Calculated properties

* gaseous MoCl5(NHtBu), name: (tert-butylamido)pentachloromolybdenum: binary-encounter-Bethe (BEB) theory on G0W0 levels//ωB97X-D3(BJ) (remark: not checked against measurements) total ionization cross section at an incident electron energy of 12 eV 1.14 Å², total ionization cross section at an incident electron energy of 15 eV 5.49 Å², total ionization cross section at an incident electron energy of 20 eV 14.2 Å², total ionization cross section at an incident electron energy of 30 eV 25.9 Å², total ionization cross section at an incident electron energy of 50 eV 35.0 Å², total ionization cross section at an incident electron energy of 70 eV 36.6 Å²
* transition state 3 of the Si(CH₃)(NH₂)₂-NHSiH₃ + H₂PO₄⁻ reaction in water (Si–N scission pathway, cluster model of SiCN), 3 further explicit waters, etchant at 1 mol/L, associative path; at this point: Si-N breaks: B3LYP-D4/C-PCM Si-N bond distance (bond to the leaving group) 2.631 Å, unsigned wavenumber of the imaginary mode 88 cm⁻¹
* amorphous In-Zn-O with In:Zn = 1:5, O atom (bonded to 1 In and 3 Zn at 1.96 to 2.25 Å), pristine, quenched model 3: HSE06 on r2SCAN geometries (remark: such values missed their lab check; a learned potential made the glass) ¹⁷O QCC (C_Q) 2.26 MHz
* aminated m-HfO₂(001) with 3.8 bridging NH₂/nm² and 3.8 bridging OH/nm², C atom (bonded to H and 2 C; one of 3 alike) of intact adsorbed pyridine, at a coverage of 0.95/nm²: r2SCAN ΔSCF on r2SCAN+rVV10 geometries (remark: not checked against measurements; the surface is metastable, as it has a lower form; less sure, as electrons probably drifted into a level that the hole pulls down) C 1s XPS binding-energy shift relative to C bonded to H and 2 C in pyridine vapour, averaged over 3 such atoms -0.50 eV, final-state (screening) part of the C 1s shift (relative to C bonded to H and 2 C in gaseous pyridine, a mean over 3 such atoms) -1.13 eV
* ScAl7N8 [Cm], interstitial Ar, an ordered alloy: HSE06 (remark: the carriers may be the host's own; a lower state may be missing; the guest may have taken a host atom's site; the host's gap may be too narrow; this method missed its lab check) (+3/+2) defect level above the top of the valence band 1.25 eV, (+3/+2) defect level below the bottom of the conduction band 4.10 eV
* an O vacancy near the interface of amorphous La2O3 on amorphous HfO2, 0.4 Å into the amorphous La2O3 from interface 2, at a site bonded to 1 Hf + 3 La: TASK (remark: one site in one model; the defect moves or rebonds away from this site; a lower structure may be missing; the same calculation in HSE06 missed its lab check) (+2/+1) charge transition level above the a-La₂O₃ VBM 2.87 eV
* loss of one O atom from adsorbed HCHO to the surface, forming CH₂* and O*, on Al-terminated NiAl(100): harmonic transition-state theory on r2SCAN+rVV10//rev-vdW-DF2 (remark: the same calculation in rev-vdW-DF2 missed its lab check on barriers) log10(k_f/s⁻¹) at 200 °C 5.6, log10(k_f/s⁻¹) at 300 °C 7.0, log10(k_f/s⁻¹) at 400 °C 8.0, base-10 logarithm of the per-site reverse rate constant in s⁻¹ at 300 °C and unit coverages -5.6, log10 of the reaction probability per gas-surface collision at 300 °C 0.0
* bismuth atom replacing gallium in a free-standing GaSe monolayer: dielectric-dependent range-separated hybrid r2SCAN (remark: a charge is only barely stable; such values missed their lab check) (−1/−2) defect level above the top of the valence band 3.64 eV, (−1/−2) defect level below the bottom of the conduction band 0.10 eV, (-1/-2) transition level referenced to vacuum -3.16 eV
* V2AlC [P63/mmc], MAX-phase structure, in tension along [2-1-10], other stresses relaxed: r2SCAN (remark: run without spin, though a magnetic state lies lower at the highest stress; past the first instability in r2SCAN) true stress in tension at 20% strain 33.4 GPa, true stress in tension at 22.5% strain 34.2 GPa, true stress in tension at 25% strain 34.2 GPa, true stress in tension at 27.5% strain 22.2 GPa
* monoclinic ZrO₂, N_O-Ti_Zr associate, minimum-energy configuration at every charge state: HSE06 (remark: not checked against measurements) relaxation volume (charge state +2, electron reservoir at the VBM) -2.7 Å^3, relaxation volume in charge state +2 with the Fermi level at the conduction band minimum -3.8 Å^3
* six-coordinate site of α-AlF₃(011̄2), reaction Al* + 3 F* + 3 HCl(g) → Al vacancy + AlCl3(g) + 3 HF(g) at a top Al atom (originally bonded to 6 F), periodic surface cell, 1.92 nm² in area: r2SCAN+rVV10 (remark: this method missed its lab check on which materials etch) overall reaction energy per atom removed 6.43 eV
* Y,H-codoped polar orthorhombic ZrO₂ (Pca2₁) with Y on 3.12% of cation sites and H on 1.56% of anion sites, zero pressure, single Zr₃₁YO₆₃H SQS realization, uniform (no nucleation or domain walls) switching via Pbcm with through-plane O displacement past the cations: LDA (remark: not checked against measurements) ferroelectric switching barrier 129.4 meV per formula unit, energy difference between the reversed and initial states at fixed dopant positions -0.1 meV per formula unit, half the switched polarization along c 65.8 μC/cm2